Pr2Ir3Al in P63/mmc, (0001) surface by r2SCAN -> surface energy 1.62 J/m²